DFT results

- hydroxylated m-HfO$_2$(001) [7.6 bridging OH nm⁻², 3.8 OH nm⁻² → F], 1.05 nm² supercell: RPBE//r2SCAN+rVV10 surface-modification-induced change in vacuum level relative to the electrostatic potential at the slab center 0.75 eV
- amorphous Si$_3$N$_4$ with NH$_2$ and NH (rearranged, 5.2 HF adsorbed per nm²), 1.16 nm² supercell: RPBE//r2SCAN+rVV10 (remark: a rebuilt layer, which a real surface needn't reach; one patch of a glass that a learned potential made) surface-modification-induced change in vacuum level relative to the electrostatic potential at the slab center 0.25 eV
- restructured surface of fluorine-containing amorphous SiO$_2$ following uptake of 2.8 HF per nm², 1.45 nm² supercell: RPBE//r2SCAN+rVV10 (remark: a rebuilt layer, which a real surface needn't reach; one patch of a glass that a learned potential made) surface-modification-induced change in vacuum level relative to the electrostatic potential at the slab center -0.49 eV
- AlN(10-10), with one OH on each top Al and one H on each top N, after adsorbing 8.6 HF per nm², 0.93 nm² cell: HSE06//r2SCAN+rVV10 (remark: a rebuilt layer, which a real surface needn't reach; the starting surface has a lower form) surface-modification-induced change in vacuum level relative to the electrostatic potential at the slab center -1.81 eV
- initially bare wurtzite ZnO(10$\bar{1}$0) slab with 6.0 adsorbed HCl per nm², 1.34 nm² supercell: r2SCAN+rVV10 surface-modification-induced change in vacuum level relative to the electrostatic potential at the slab center 1.41 eV
- initially clean α-Al$_2$O$_3$(0001) surface after adsorption of 5.1 HBr molecules per nm², 1.37 nm² supercell: rev-vdW-DF2//r2SCAN+rVV10 surface-modification-induced change in vacuum level relative to the electrostatic potential at the slab center 2.12 eV
- H-terminated Si(110) (one H per top Si atom) with 1.6 H per nm² additionally adsorbed, 1.25 nm² supercell: RPBE//r2SCAN+rVV10 (remark: a rebuilt layer, which a real surface needn't reach; r2SCAN+rVV10 missed its lab check on level shifts) surface-modification-induced change in vacuum level relative to the electrostatic potential at the slab center 0.06 eV
- initially clean rutile TiO$_2$(110) with 3.5 O atoms per nm² each replaced by 2 F atoms, 1.15 nm² supercell: RPBE//r2SCAN+rVV10 (remark: sensitive to the slab's thickness) surface-modification-induced change in vacuum level relative to the electrostatic potential at the slab center 1.18 eV